When TiNb5C2As2 (space group Amm2) is calculated with GGA-PBEsol, the heat of formation is -0.8 eV/atom.